Within DFT (r2SCAN), a (0 2 -1)-oriented surface of triclinic Cs4Ga2(NH2)(OH)2F7 (P1) is found to have a surface energy of 0.20 J/m2.
AcNi5 (P6/mmm) was studied in DFT (r2SCAN), where its root-mean-square Fermi velocity equals 3.42 10⁵ m/s, its plasma frequency along a equals 3.71 eV, its plasma frequency along b equals 3.71 eV and its plasma frequency along c equals 4.32 eV.
monoclinic BiHgO2Cl (P21/m) was studied in r2SCAN+D4, where its shear modulus equals 18 GPa and its Young's modulus equals 47 GPa.
Within DFT (r2SCAN), the (31-1) surface of Mn5O8 (C2/m) is found to have a surface energy of 0.96 J/m2.
Within DFT (r2SCAN), a (1 0 0)-oriented surface of orthorhombic tantalum molybdenum sulfide TaMoS4 (Pmma) is found to have an ionization energy of 6.24 eV.
Within hybrid DFT (HSE06), monoclinic copper thorium titanium oxide Cu2ThTi2O7 (C2/m) is found to have a net moment of 0.00 μB/atom.
Within HSE06+D3, triclinic lithium bismuth fluoride LiBiF6 (P-1) is found to have a net moment of 0.00 μB/atom.
Within r2SCAN+U+rVV10, Cu9O10 (C2/m) is found to have a volume of 10.6 Å³/atom.
monoclinic zinc titanium nitride ZnTiN2 (P21) was studied in an optimally tuned hybrid with spin-orbit coupling, where its theoretical band gap equals 2.61 eV.
Within r2SCAN+rVV10, the (001) surface of Cd3ZnTe4 (I-42m) is found to have a surface energy of 0.48 J/m2.
Within DFT (r2SCAN), trigonal RbLiAl8V2O18 (P-3m1) is found to have an energy of formation of -3.01 eV/atom.
orthorhombic potassium copper silicide KCu5Si3 (Cmcm) was studied in DFT (r2SCAN), where its energy of formation equals -0.02 eV/atom.